In2AlBP4 (space group Cm) | r2SCAN (remark: doubtful: the result may have an error that comes from the set-up or the analysis) | mean distance from the P site to its first shell of neighbours 2.272 Å
CoCu (space group R-3m) | PBE | net moment 0.8 μB/atom
elpasolite (K2NaAlF6), biaxially strained by -2% in the (111) plane | r2SCAN | mean electron mass 0.53 m_e
AuAgPb3 (space group C2) | PBEsol | density of states within about 0.2 eV of the Fermi level 0.425 states/eV per atom